DFT results

crystal & case & method & remark & V 2p CLS vs. substitutional vanadium (V) on the Si site in charge state +1 [eV] \\
\hline
4H-carborundum & complex formed by P incorporated on the C sublattice and vanadium incorporated on the Si sublattice, 4H polytype, charge +2, on the C site with 4 Si at 1.89 Å and the Si site with 4 C at 1.88 to 1.89 Å, atom: V with 4 C at 1.90 to 2.31 Å, 1 P at 2.34 Å and 3 Si at 2.62 to 2.63 Å, part of the defect & PBEsol ΔSCF on r2SCAN geometries & such values missed their lab check, which had only other elements; less sure, as charge may have moved towards the hole & 0.13 \\